Simulation summary

When a neutral N-site vacancy (V_{N}) in willemite-II silicon nitride (calculated in a cell of 28 atoms) is calculated with PBE+D3(BJ), the M_tot per cell is 1 μB and the maximum atom-resolved spin moment is 0.100 μB. When a neutral N-site vacancy (V_{N}) (site 1 of 2) in Nb2Li16N8O (space group R-3, #148) (calculated in a cell of 27 atoms) is calculated with DFT (PBEsol) (remark: doubtful), the M_tot per cell is 0.927 μB.